We ran HSE06 on WAl$_6$O$_{12}$ (R32) and found that its theoretical lowest direct bandgap is 4.44 eV, its mass density is 5.31 g cm⁻³ and its formation energy with respect to competing phases is 48 meV/atom.